DFT results

| crystal | space group | system | method | remark | substitution energy E_sub [eV] |
|---|---|---|---|---|---|
| half-Heusler TiPtGe | F-43m | gold on the titanium site, 1-in-8 replacement | r2SCAN meta-GGA | - | 4.43 |
| MgAg2GeS4 | I-4 | Sn substituting for Ge, 1 in 5 | r2SCAN meta-GGA | - | -0.09 |
| Mg2HfPd9 | P4/mmm | cadmium on the magnesium site, 1-in-4 replacement | BEEF-vdW | - | 0.86 |
| ZrMo2O8 | C2/m | Ta substituting for Zr, 1 in 4 | DFT-LDA | doubtful: it includes the strain energy of another functional's geometry | 1.81 |